Computed values

compound; symmetry; case; theory; remark; energy of formation [eV]
PbF4; I4/mmm; neutral F vacancy (1-fold site), 25-atom cell, Pb-rich; PBE+D3(BJ); -; -0.6
TiNbAlC; P-3m1; neutral V_Ti center, supercell size: 32 atoms, reference: pure elements; DFT (PBEsol); doubtful: it includes the strain energy of another functional's geometry; 6.0
YCu4Al8; Immm; neutral Al vacancy (10-fold site), 26-atom cell, from the pure elements; DFT (PBEsol); -; 0.7
ScGaAlN3; P3m1; neutral V_Al center (site 2 of 2), supercell size: 36 atoms, reference: pure elements; PET-OMat-S (machine-learned potential); -; 7.3